DFT results

Compound	Case	Method	Remark	Result
palladium cluster (n = 5) on a bare RuAl(110) substrate	not reacted with the substrate	r²SCAN+rVV10	this method missed its lab check; the program warned about an electronic state; the slab's magnetism may be an artefact	energy of the heaped or upright form less the flat-lying form 1.69 eV
amorphous In-Ga-Zn oxide (In:Ga:Zn = 4:1:1)	In atom (bonded to 6 O; 2.60 Å from the defect) at interstitial H (charge +1; as a hydroxyl; nearest metals In at 2.5 Å, In at 2.6 Å, In at 2.6 Å, In at 2.7 Å and Ga at 2.8 Å)	LAK on r²SCAN geometries	such values missed their lab check, which had only other elements; a learned potential made the glass	quadrupole coupling C_Q of ¹¹⁵In -71 MHz